Calculated properties

PBEsol, with HSE06's band energies gives 2H-tungsten(IV) selenide a weighted mobility of electrons of 420 cm² V⁻¹ s⁻¹ and an electron mobility μ<sub>n</sub> parallel to c (tetragonal, trigonal or hexagonal symmetry) of 210 cm² V⁻¹ s⁻¹.